Relaxed structures from a DFT study of Fe on Ga's site near the interface of amorphous Al2O3 on amorphous InGaZnO4

They can include metastable forms and reference structures, such as a clean host or a free molecule. Learned potentials proposed many of the starting structures, and made any amorphous part.

A periodic cell (Al52FeGa19In20O158Zn20, charge +3), relaxed in r2SCAN:
270
Lattice="11 0 0 0 11 0 0 0 25.6374" pbc="T T T"
O 7.619 9.384 0.187
O 0.329 9.983 0.208
In 2.571 3.941 0.4
Zn 3.567 0.612 0.667
Fe 7.92 3.513 0.7
O 5.774 7.269 0.7
Zn 6.582 10.802 0.798
O 8.375 5.052 1.125
Ga 5.705 5.431 1.056
In 3.65 7.595 1.051
O 1.506 7.846 1.142
In 9.456 9.126 1.067
O 6.168 3.125 1.236
O 3.85 5.404 1.233
In 0.184 6.263 1.315
Zn 10.921 2.918 1.526
O 3.138 2.282 1.638
O 3.417 9.866 1.556
O 0.296 1.024 1.683
O 8.958 2.596 1.681
Zn 1.536 9.766 1.809
O 0.701 4.451 2.273
O 5.703 0.246 2.402
O 9.654 7.394 2.491
O 8.829 10.47 2.604
Ga 5.9 2.029 2.67
O 6.325 5.576 2.894
Ga 10.401 0.282 3.115
Zn 8.345 5.895 3.093
O 4.313 7.727 3.09
Ga 2.888 2.03 3.433
O 0.425 9.688 3.45
In 4.294 9.885 3.517
O 1.077 6.685 3.597
Zn 8.927 2.796 3.71
O 7.263 1.942 3.873
O 4.66 2.648 3.901
Ga 10.755 7.938 3.939
Zn 4.974 4.679 4.028
Ga 1.28 4.83 4.015
O 2.865 0.335 4.087
O 9.274 4.562 4.22
Zn 2.881 7.108 4.254
In 6.013 7.345 4.346
O 1.684 2.982 4.388
In 7.526 10.864 4.378
O 10.154 1.449 4.49
O 6.073 9.403 4.496
O 3.174 5.18 4.564
O 7.933 6.891 4.993
Zn 1.602 10.146 5.014
O 2.985 8.81 5.143
Ga 5.677 2.378 5.599
O 6.173 4.175 5.554
Zn 0.151 2.745 5.684
O 10.673 8.041 5.722
O 8.882 10.126 5.776
O 0.777 4.843 5.882
In 8.268 4.976 5.989
O 6.586 0.883 6.055
O 5.053 6.769 6.142
In 2.742 4.017 6.372
O 4.07 2.283 6.579
Zn 0.287 6.481 6.746
In 8.724 8.218 6.689
O 0.943 10.682 6.757
In 9.888 0.426 7.037
In 3.91 8.261 6.963
Zn 2.721 0.85 7.119
O 9.678 2.559 7.082
O 1.464 2.491 7.202
Zn 5.626 5.35 7.402
O 9.399 6.238 7.383
O 4.154 10.339 7.383
O 1.798 7.577 7.588
O 7.402 4.427 7.816
O 6.981 8.752 7.794
In 6.348 10.788 7.785
Ga 0.877 9.181 7.869
O 3.954 4.478 8.018
O 10.141 8.903 8.435
O 8.343 0.364 8.478
Ga 4.317 2.682 8.548
O 5.989 1.879 8.644
In 8.007 2.545 8.56
In 0.195 3.065 8.791
Zn 8.508 5.522 9.042
O 3.266 1.134 9.112
O 4.174 8.258 9.098
O 10.85 1 9.261
O 5.901 6.062 9.291
Ga 3.832 10.157 9.3
O 1.922 9.695 9.365
Zn 2.241 7.535 9.577
O 9.413 3.831 9.657
In 6.301 8.117 9.671
O 5.632 10.379 9.905
Zn 1.548 0.507 9.989
O 1.624 3.901 10.022
Ga 9.968 7.949 10.053
O 8.3 7.09 10.205
Ga 4.654 5.238 10.341
O 0.453 6.929 10.34
O 4.471 3.376 10.385
In 9.313 0.212 10.466
Zn 5.953 1.361 10.564
O 7.88 1.746 10.683
O 3.157 6.352 10.785
Ga 2.808 2.984 11.181
O 9.745 9.362 11.263
O 2.064 1.377 11.596
In 1.171 5.361 11.601
In 9.11 3.035 11.733
O 3.42 9.342 11.777
O 5.39 5.869 12.018
Zn 7.492 6.385 11.977
Ga 4.219 7.484 11.966
O 5.926 8.4 11.976
O 5.154 1.211 12.274
O 10.921 3.716 12.289
Zn 5.055 10.296 12.337
O 10.07 1.026 12.421
O 8.097 4.671 12.46
O 2.802 4.199 12.55
Ga 0.862 1.21 12.951
Ga 9.814 8.928 13.069
O 8.316 7.776 13.237
Ga 2.3 9.128 13.27
Zn 4.34 4.854 13.434
O 0.556 8.278 13.368
O 3.245 7.362 13.488
O 0.599 5.624 13.634
Ga 5.954 2.013 13.676
O 7.825 2.213 13.734
Ga 6.706 8.45 13.811
O 1.494 10.742 13.848
O 5.877 3.822 14
Al 0.046 4.021 14.101
Al 7.727 4.106 14.094
O 6.272 10.209 14.052
O 0.794 2.402 14.309
O 9.519 10.006 14.527
Al 0.659 7.011 14.624
In 9.305 1.113 14.797
O 9.406 3.846 14.858
O 7.439 5.613 15.063
O 3.108 9.259 15.06
O 5.729 7.629 15.237
O 4.125 5.707 15.309
Al 3.642 7.534 15.305
O 5.348 1.47 15.371
O 10.207 7.278 15.568
Al 1.924 10.449 15.601
O 1.977 6.798 15.728
Al 6.196 10.943 15.668
O 3.057 3.397 15.756
Al 5.808 5.737 15.857
Al 1.383 2.513 16.044
O 0.673 4.264 15.991
Al 2.453 5.058 16.032
Al 8.658 6.517 16.029
Al 9.82 9.02 16.001
O 7.843 0.328 16.217
O 2.226 1.001 16.273
O 8.185 8.279 16.321
Al 4.59 2.782 16.382
O 0.45 9.694 16.355
O 10.505 1.899 16.486
Al 9.787 3.597 16.678
O 5.732 4.132 16.777
O 5.54 9.771 16.795
Al 6.525 8.245 16.942
O 8.068 2.845 17.229
O 8.945 5.19 17.199
O 3.963 7.687 17.255
O 6.656 6.41 17.395
Al 7.278 4.365 17.623
O 2.718 10.178 17.681
Al 7.901 1.183 17.772
O 2.512 5.226 17.802
Al 4.183 9.333 17.827
O 4.276 1.947 17.89
O 1.532 2.596 18.026
Al 2.625 1.06 18.116
Al 0.977 9.608 18.07
Al 2.74 6.891 18.29
O 10.328 3.55 18.502
O 1.38 7.964 18.55
O 6.486 0.561 18.636
Al 10.887 1.815 18.642
Al 1.194 4.312 18.634
O 10.199 9.118 18.584
O 6.787 8.525 18.713
O 0.865 0.232 18.833
O 9.321 0.854 18.766
O 0.157 5.757 18.959
Al 9.479 5.063 19.245
Al 7.233 6.819 19.158
O 7.51 4.733 19.348
Al 10.713 7.469 19.271
Al 5.093 1.527 19.433
O 8.973 6.846 19.36
O 4.57 9.354 19.606
Al 9.487 10.338 19.659
Al 6.398 9.99 19.774
O 3.335 0.894 19.86
O 3.517 6.752 19.882
O 1.983 4.244 20.284
O 5.978 6.393 20.344
O 5.947 2.809 20.43
O 0.463 1.96 20.462
O 8.001 10.21 20.514
Al 0.981 0.231 20.722
Al 4.879 7.787 20.7
Al 6.148 4.624 20.756
O 2.078 9.787 20.849
O 5.546 0.344 20.854
Al 3.774 10.483 20.931
O 9.808 4.741 21.008
Al 3.015 5.497 21.002
O 0.133 7.493 21.012
O 10.453 10.388 21.093
Al 1.396 3.029 21.444
O 6.236 8.775 21.444
O 4.414 4.621 21.674
Al 6.576 1.598 21.761
Al 1.707 8.229 21.772
Al 0.153 5.777 21.85
O 3.665 8.281 21.975
O 8.247 2.214 22.097
O 1.91 6.374 22.061
Al 7.624 9.611 22.131
Al 8.783 3.961 22.194
O 7.201 4.797 22.264
O 2.774 2.396 22.406
O 1.013 0.468 22.552
O 0.753 4.12 22.625
O 3.886 10.913 22.78
Al 4.167 3.34 22.873
Al 10.613 10.255 22.877
O 6.996 0.091 22.985
O 9.085 9.056 23.017
O 5.628 2.361 23.093
Al 2.496 0.863 23.291
O 10.182 6.003 23.31
O 0.774 8.866 23.283
Al 4.203 7.976 23.602
Al 6.646 5.695 23.692
O 5.182 6.57 23.664
Al 5.389 10.855 23.724
Al 8.801 1.824 23.789
O 9.416 3.536 23.829
Al 9.416 7.464 23.824
O 9.999 0.56 24.169
Al 0.031 4.212 24.214
O 7.724 7.037 24.215
O 5.423 9.161 24.264
O 4.058 3.398 24.655
O 2.879 8.087 24.731
Al 5.756 2.679 24.939
O 2.162 0.686 24.974
Al 1.106 8.457 25.016
O 7.577 2.191 25.073
O 6.496 4.555 25.086
Al 6.614 8.126 25.087
O 5.295 0.825 25.251
O 0.488 2.717 25.284
O 1.017 5.229 25.315
Al 0.424 0.835 25.432
O 10.322 7.69 25.357

A periodic cell (Al52FeGa19In20O158Zn20, charge +4, net moment 1 μB), relaxed in r2SCAN:
270
Lattice="11 0 0 0 11 0 0 0 25.6374" pbc="T T T"
O 7.657 9.409 0.133
O 0.288 9.922 0.26
Fe 7.94 3.558 0.372
O 8.141 1.607 0.47
In 2.504 3.894 0.532
Zn 3.467 0.473 0.707
O 5.731 7.293 0.734
O 5.928 3.055 1.045
In 9.456 8.964 1.03
Ga 5.682 5.428 1.059
In 3.598 7.534 1.085
O 1.421 7.718 1.123
Zn 7.038 10.896 1.106
O 3.843 5.37 1.265
In 0.104 6.099 1.265
O 9.192 4.394 1.355
Zn 10.689 3.019 1.544
O 10.872 1.111 1.611
O 3.328 9.753 1.614
O 3.022 2.148 1.675
Zn 1.462 9.58 1.856
O 0.954 4.353 2.202
O 9.62 7.256 2.444
O 5.711 0.188 2.474
O 8.679 10.335 2.486
Ga 5.906 2.042 2.561
O 6.438 5.478 2.815
Ga 10.223 0.195 3.045
Zn 8.434 5.557 2.985
O 4.318 7.646 3.115
O 7.534 1.84 3.392
O 0.292 9.633 3.405
Ga 2.85 2.004 3.489
O 1.044 6.633 3.599
In 4.207 9.83 3.554
O 4.688 2.606 3.86
Ga 10.679 7.841 3.92
Zn 5.022 4.652 3.966
Ga 1.365 4.8 3.987
O 2.8 0.307 4.121
In 7.304 10.814 4.193
O 9.387 4.505 4.317
Zn 2.86 7.064 4.259
In 6.031 7.287 4.337
Zn 8.854 2.692 4.37
O 10.261 1.274 4.503
O 1.68 2.979 4.501
O 3.234 5.147 4.543
O 5.923 9.343 4.628
O 7.921 6.87 5.033
Zn 1.484 10.128 4.991
O 2.869 8.785 5.104
O 6.235 4.141 5.473
O 8.709 10.039 5.528
Ga 5.543 2.437 5.62
O 10.632 8.097 5.698
Zn 0.143 3.042 5.83
O 6.565 0.974 5.853
O 0.872 4.973 5.9
In 8.3 5.005 6.039
O 5.02 6.781 6.145
In 2.764 4.12 6.443
In 9.8 0.508 6.469
O 3.984 2.333 6.606
O 9.339 2.684 6.557
In 8.671 8.22 6.619
O 0.859 10.767 6.739
Zn 0.298 6.584 6.773
In 3.883 8.327 6.895
Zn 2.606 0.95 7.149
O 1.366 2.643 7.344
O 4.144 10.427 7.269
O 9.429 6.311 7.428
Zn 5.641 5.463 7.456
O 1.742 7.716 7.611
In 6.354 10.835 7.596
O 7.38 4.493 7.843
O 7.053 8.841 7.809
Ga 0.842 9.327 7.942
O 8.46 0.466 8.09
O 4.005 4.51 8.064
In 8.063 2.574 8.421
O 6.045 1.895 8.566
Ga 4.372 2.724 8.605
O 10.129 9.068 8.618
O 4.198 8.34 9.01
O 3.296 1.192 9.108
In 0.326 3.115 9.09
Zn 8.524 5.536 9.069
Ga 3.885 10.24 9.173
O 5.958 6.16 9.318
O 1.979 9.794 9.366
O 10.96 1.12 9.546
O 9.417 3.764 9.601
Zn 2.32 7.615 9.563
In 6.313 8.203 9.669
O 5.693 10.415 9.758
In 9.356 10.914 9.942
Ga 10.038 7.914 10.15
Zn 1.661 0.517 10.164
O 1.753 3.974 10.228
O 8.37 7.087 10.245
O 4.577 3.435 10.427
Ga 4.767 5.299 10.393
O 0.563 6.963 10.387
Zn 6.083 1.25 10.506
O 8.025 1.466 10.522
O 3.273 6.433 10.783
Ga 2.978 3.03 11.339
O 9.797 9.397 11.291
O 2.18 1.44 11.721
In 1.404 5.509 11.699
In 9.047 2.735 11.772
O 3.418 9.374 11.826
O 5.943 8.526 11.943
Zn 7.586 6.331 11.981
Ga 4.289 7.555 11.981
O 5.513 5.956 12.05
O 5.203 1.255 12.204
O 10.783 3.787 12.304
O 8.237 4.584 12.41
Zn 5.01 10.358 12.411
O 10.153 1.105 12.731
O 2.886 4.271 12.661
Ga 0.97 1.217 13.068
Ga 9.822 8.962 13.089
O 8.337 7.772 13.223
Ga 2.309 9.107 13.301
O 0.566 8.277 13.396
Zn 4.437 4.961 13.467
O 3.275 7.327 13.477
Ga 5.949 2.047 13.649
O 0.536 5.642 13.621
O 7.822 2.192 13.671
Ga 6.732 8.47 13.772
O 1.54 10.724 13.907
O 5.938 3.851 13.98
O 6.27 10.222 14.049
Al 7.776 4.097 14.066
Al 0.054 4.05 14.178
O 0.992 2.557 14.27
O 9.508 9.957 14.583
Al 0.651 7.015 14.654
In 9.318 1.072 14.779
O 9.415 3.807 14.877
O 7.491 5.609 15.043
O 3.163 9.242 15.061
O 5.764 7.633 15.215
O 5.346 1.481 15.338
Al 3.684 7.526 15.3
O 4.164 5.718 15.351
O 10.23 7.251 15.64
Al 1.992 10.429 15.643
O 2.004 6.789 15.711
Al 6.194 10.955 15.655
O 3.089 3.414 15.804
Al 5.859 5.728 15.843
Al 1.427 2.534 16.041
O 0.682 4.293 16.018
Al 2.49 5.064 16.048
Al 8.661 6.512 16.064
Al 9.843 9 16.062
O 7.835 0.344 16.204
O 2.261 1.012 16.262
O 0.496 9.668 16.341
O 10.548 1.89 16.436
Al 4.617 2.78 16.381
O 8.202 8.269 16.353
Al 9.785 3.559 16.686
O 5.763 4.12 16.762
O 5.556 9.78 16.794
Al 6.534 8.247 16.93
O 8.948 5.165 17.223
O 8.084 2.826 17.253
O 3.982 7.689 17.257
O 6.678 6.406 17.381
Al 7.282 4.341 17.633
O 2.739 10.169 17.651
Al 7.905 1.163 17.771
O 2.503 5.228 17.82
Al 4.208 9.332 17.829
O 4.305 1.939 17.885
O 1.543 2.583 18.021
Al 0.998 9.593 18.045
Al 2.646 1.069 18.096
Al 2.747 6.896 18.268
O 10.341 3.522 18.489
O 1.368 7.947 18.533
O 10.179 9.092 18.503
Al 10.903 1.788 18.63
Al 1.177 4.293 18.619
O 6.497 0.558 18.652
O 9.341 0.816 18.734
O 6.768 8.513 18.715
O 0.887 0.205 18.808
O 0.145 5.734 18.996
Al 9.457 5.029 19.224
Al 7.218 6.805 19.158
Al 10.697 7.441 19.182
Al 5.106 1.54 19.432
O 7.479 4.734 19.352
O 8.969 6.834 19.372
O 4.558 9.361 19.616
Al 9.48 10.299 19.624
Al 6.396 9.982 19.777
O 3.32 0.917 19.85
O 3.498 6.753 19.865
O 1.943 4.196 20.283
O 0.45 1.913 20.445
O 5.964 6.393 20.36
O 5.908 2.819 20.471
O 8.007 10.193 20.511
Al 1.011 0.194 20.681
Al 4.854 7.779 20.703
Al 6.118 4.629 20.778
O 2.134 9.759 20.841
O 5.532 0.358 20.853
Al 2.97 5.475 20.932
Al 3.794 10.537 20.915
O 9.754 4.639 20.963
O 0.133 7.503 20.985
O 10.506 10.287 21.022
Al 1.372 2.977 21.444
O 6.198 8.787 21.437
O 4.346 4.624 21.659
Al 6.508 1.61 21.807
Al 0.027 5.658 21.829
Al 1.762 8.256 21.801
O 1.74 6.354 21.924
O 3.634 8.113 22.028
O 8.2 2.226 22.078
Al 7.597 9.599 22.126
Al 8.75 4.008 22.26
O 7.151 4.794 22.31
O 1.022 0.437 22.496
O 2.743 2.394 22.451
O 0.645 4.054 22.62
Al 10.636 10.213 22.821
O 3.867 10.88 22.765
Al 4.119 3.387 22.909
O 9.101 9.062 22.94
O 6.941 0.062 22.993
O 9.902 5.965 23.135
O 5.581 2.389 23.166
Al 2.472 0.826 23.31
O 0.79 8.839 23.268
Al 8.821 1.703 23.66
Al 6.648 5.75 23.719
O 5.055 6.342 23.744
Al 9.332 7.471 23.748
Al 4.17 7.809 23.655
Al 5.34 10.724 23.758
O 9.348 3.448 23.912
O 10.011 0.487 24.087
O 7.62 7.182 24.128
O 5.365 9.036 24.228
Al 0.041 4.005 24.264
O 3.961 3.405 24.693
O 2.831 7.997 24.749
O 7.436 1.99 24.882
O 2.079 0.596 24.979
Al 5.436 2.411 25.03
Al 1.065 8.381 25.014
O 0.966 5.16 25.237
O 10.296 7.611 25.25
Al 6.585 8.188 25.165
O 5.142 0.665 25.263
O 0.463 2.631 25.322
O 6.843 4.868 25.277
Al 0.339 0.783 25.468

A periodic cell (Al52FeGa19In20O158Zn20, charge +4, net moment 1 μB), relaxed in r2SCAN:
270
Lattice="11 0 0 0 11 0 0 0 25.6374" pbc="T T T"
O 7.592 9.434 0.176
O 0.278 9.847 0.236
Fe 8.175 3.686 0.361
In 2.625 3.946 0.496
Zn 6.773 0.057 0.742
Zn 3.528 0.546 0.672
O 5.751 7.192 0.678
In 9.412 9.035 1.038
O 8.588 5.172 1.142
Ga 5.747 5.337 1.099
In 3.624 7.517 1.088
O 1.445 7.699 1.132
O 6.112 3.244 1.207
In 0.037 6.144 1.226
O 3.888 5.364 1.33
O 9.082 2.735 1.507
O 3.359 9.818 1.595
O 0.307 0.886 1.736
O 3.087 2.217 1.661
Zn 0.08 2.788 1.663
Zn 1.484 9.623 1.836
O 0.819 4.435 2.23
O 5.78 0.281 2.399
O 9.651 7.401 2.494
O 8.78 10.487 2.487
Ga 5.9 2.113 2.61
O 6.359 5.568 2.924
Ga 10.345 0.191 3.132
Zn 8.372 5.841 3.092
O 4.294 7.694 3.103
Ga 2.88 2.02 3.472
Zn 8.955 2.85 3.541
O 0.403 9.646 3.492
In 4.252 9.867 3.516
O 1.054 6.674 3.661
O 7.308 2.013 3.766
O 4.656 2.665 3.893
Zn 4.972 4.69 4.013
Ga 1.312 4.844 4.013
Ga 10.729 7.911 3.966
O 2.887 0.348 4.168
O 9.373 4.546 4.242
In 7.369 10.877 4.153
Zn 2.861 7.101 4.264
In 6.006 7.317 4.346
O 1.642 2.989 4.386
O 10.147 1.439 4.47
O 6.001 9.373 4.512
O 3.191 5.173 4.597
O 7.922 6.842 5.014
Zn 1.586 10.164 5.046
O 2.936 8.807 5.138
O 8.776 10.054 5.489
Ga 5.636 2.415 5.583
O 6.17 4.201 5.577
Zn 0.166 2.923 5.717
O 10.626 8.076 5.759
O 6.529 0.889 5.915
O 0.833 4.913 5.922
In 8.345 4.927 6.007
O 5.028 6.795 6.162
In 9.748 0.566 6.485
In 2.772 4.104 6.454
O 4.068 2.352 6.623
In 8.657 8.22 6.6
O 0.815 10.764 6.734
Zn 0.281 6.538 6.783
O 9.663 2.679 6.986
In 3.849 8.286 6.95
Zn 2.677 0.93 7.136
O 1.469 2.577 7.263
O 4.106 10.385 7.329
Zn 5.674 5.372 7.364
O 9.399 6.273 7.419
O 1.716 7.698 7.628
In 6.317 10.801 7.642
O 7.416 4.434 7.823
O 7.019 8.796 7.784
Ga 0.792 9.316 7.915
O 8.399 0.42 8.114
O 4.007 4.526 8.104
In 8.049 2.533 8.524
O 6.037 1.869 8.639
Ga 4.371 2.693 8.592
O 10.089 9.054 8.63
In 0.194 3.077 8.86
O 3.293 1.161 9.133
Zn 8.518 5.511 9.066
O 4.16 8.302 9.074
O 5.933 6.12 9.244
Ga 3.844 10.213 9.241
O 1.923 9.773 9.37
O 10.907 1.122 9.529
Zn 2.246 7.636 9.594
O 9.372 3.775 9.697
In 6.309 8.163 9.66
O 5.679 10.362 9.783
In 9.335 10.888 9.948
Zn 1.605 0.536 10.119
O 1.588 3.924 10.151
Ga 4.655 5.276 10.248
O 8.317 7.077 10.237
Ga 9.98 7.925 10.167
O 4.496 3.418 10.409
O 0.498 6.962 10.38
Zn 6.071 1.207 10.537
O 8.019 1.436 10.572
O 3.189 6.399 10.763
Ga 2.864 3.028 11.228
O 9.765 9.391 11.327
In 1.255 5.458 11.648
O 2.148 1.432 11.694
In 9.071 2.746 11.766
O 3.422 9.355 11.798
O 5.45 5.89 11.951
Zn 7.557 6.332 11.989
Ga 4.26 7.518 11.951
O 5.939 8.451 11.956
O 5.201 1.218 12.222
O 10.762 3.832 12.338
O 8.241 4.601 12.417
Zn 5.013 10.32 12.43
O 2.84 4.278 12.586
O 10.159 1.123 12.769
Ga 0.978 1.229 13.076
Ga 9.826 8.971 13.141
O 8.342 7.768 13.236
Ga 2.324 9.108 13.299
Zn 4.4 4.947 13.422
O 0.579 8.297 13.41
O 3.291 7.328 13.475
Ga 5.948 2.055 13.637
O 0.552 5.67 13.638
O 7.817 2.213 13.684
Ga 6.738 8.46 13.791
O 5.926 3.874 13.931
O 1.602 10.75 13.896
O 6.279 10.215 14.045
Al 7.785 4.104 14.072
Al 0.07 4.077 14.2
O 1.048 2.594 14.258
O 9.535 9.962 14.644
Al 0.666 7.04 14.68
In 9.313 1.074 14.793
O 9.427 3.811 14.879
O 7.496 5.625 15.028
O 3.2 9.25 15.052
O 5.758 7.637 15.219
O 5.347 1.495 15.328
O 4.173 5.717 15.329
Al 3.7 7.531 15.308
Al 2.049 10.46 15.631
Al 6.189 10.962 15.649
O 2.026 6.801 15.728
O 10.251 7.278 15.675
O 3.106 3.439 15.812
Al 5.865 5.746 15.834
O 0.7 4.308 16.018
Al 1.451 2.557 16.055
Al 2.501 5.083 16.09
Al 8.669 6.539 16.056
O 7.823 0.366 16.205
Al 9.88 9.025 16.168
O 2.296 1.041 16.271
O 8.2 8.287 16.342
O 0.57 9.689 16.318
O 10.576 1.905 16.423
Al 4.633 2.795 16.383
Al 9.803 3.571 16.688
O 5.79 4.13 16.73
O 5.56 9.788 16.789
Al 6.542 8.261 16.934
O 8.953 5.172 17.194
O 8.097 2.835 17.264
O 3.997 7.686 17.303
O 6.679 6.425 17.366
Al 7.295 4.357 17.622
O 2.802 10.216 17.663
Al 7.907 1.172 17.775
O 4.346 1.975 17.9
O 2.536 5.221 17.87
Al 4.241 9.333 17.864
O 1.569 2.607 18.045
Al 1.066 9.635 18.019
Al 2.69 1.101 18.119
Al 2.761 6.895 18.335
O 10.179 9.14 18.38
O 10.358 3.539 18.48
O 1.411 8 18.516
Al 10.92 1.801 18.632
O 6.507 0.554 18.665
O 9.35 0.823 18.723
Al 1.178 4.312 18.681
O 6.752 8.536 18.719
O 0.915 0.221 18.811
O 0.163 5.794 18.88
Al 9.482 5.101 19.148
Al 7.228 6.826 19.142
Al 10.727 7.502 19.153
O 7.503 4.802 19.323
O 8.98 6.898 19.28
Al 5.152 1.559 19.449
Al 9.496 10.295 19.598
O 4.576 9.389 19.661
Al 6.405 10.002 19.804
O 3.406 0.945 19.87
O 3.452 6.738 19.964
O 0.422 1.901 20.428
O 6.024 2.873 20.412
O 1.791 4.224 20.431
O 5.979 6.433 20.366
O 8.03 10.16 20.505
Al 0.979 0.201 20.699
Al 6.218 4.677 20.782
Al 4.845 7.782 20.753
O 5.641 0.418 20.926
O 9.839 4.778 20.869
O 0.136 7.639 20.888
O 2.124 9.805 20.855
Al 3.789 10.55 20.942
O 10.472 10.325 21.03
Al 2.923 5.455 21.068
O 6.19 8.825 21.496
Al 1.116 2.992 21.56
Al 10.976 6.007 21.626
O 4.372 4.586 21.668
Al 1.71 8.213 21.747
Al 6.612 1.787 21.756
O 3.603 8.199 22.027
O 1.727 6.261 22.108
Al 7.639 9.575 22.121
O 8.298 2.332 22.337
O 7.305 4.821 22.264
Al 9.063 4.132 22.36
O 0.983 0.454 22.524
O 2.564 2.543 22.598
O 10.937 3.584 22.746
Al 10.632 10.187 22.829
O 3.871 10.995 22.759
Al 4.107 3.363 22.923
O 9.865 5.976 23.011
O 9.094 9.02 22.972
O 7.122 0.093 23.104
O 5.589 2.367 23.103
Al 2.433 0.874 23.32
O 0.787 8.819 23.27
O 5.135 6.481 23.62
Al 4.183 7.908 23.638
Al 6.66 5.715 23.655
Al 5.367 10.861 23.721
Al 8.452 1.275 23.783
Al 9.327 7.427 23.777
O 9.953 0.404 24.168
O 7.649 7.097 24.22
O 5.385 9.15 24.239
Al 0.017 3.875 24.455
O 9.212 3.874 24.582
O 4.087 3.438 24.708
O 2.869 8.012 24.772
O 2.117 0.51 24.977
Al 5.756 2.667 24.991
O 6.627 4.538 25.03
Al 1.087 8.358 25.006
Al 6.572 8.169 25.142
O 5.231 0.817 25.245
O 7.53 1.973 25.154
O 1.012 5.077 25.253
O 10.299 7.567 25.27
O 0.506 2.49 25.387
Al 0.384 0.669 25.481
